Crystal; Space group; Theory; Bulk modulus [GPa]
Br3Ca2Cl4Cs4I; Amm2, no. 38; PET-OMAD-S (machine-learned potential); 17
Ba5MgSr4; P4/mmm, no. 123; SevenNet-l3i5 (machine-learned potential); 12